DFT results

Task: estimate the optB88-vdW result for Ta4FeIr3 (I4/mmm, #139) (constrained to the Hf4FeIr3 lattice).
Answer: magnetic moment per atom 0.2 μB/atom

Q: What does r²SCAN give for CsOsF6 (R-3m) (-0.5% uniaxial strain along [1-100])?
A: The average volume per atom is 18 Å³ per atom.

Q: What does PBEsol+DMFT give for CuCoSnTe4 (Imma, #74)?
A: The long-time d-shell moment in the paramagnet (maximum over sites) is 0.265 μ_B, the maximum short-time (τ = 0) d-shell moment is 1.391 μ_B and the quasi-particle mass in units of the bare band mass is 1.217.

Q: What does GGA-PBEsol give for Hf2CrMn (Fm-3m) (-3% uniaxial strain along [111])?
A: The average volume per atom is 16 Å³ per atom.